First-principles data

DFT (r2SCAN) gives low-density amorphous InGaZnO4 (5.24 g/cm³) with one O atom replaced by N (at an O site originally bonded to Ga at 1.86 Å, Ga at 1.90 Å, Zn at 2.03 Å, Zn at 2.27 Å) (remark: a learned potential made the glass; not checked against measurements, and a related check on crystals missed; a single hole may be bound too weakly; one site in one model; includes a lasting rearrangement of the glass; the holes would rather be in the valence band) an effective two-electron correlation energy (U_eff) of 0.46 eV.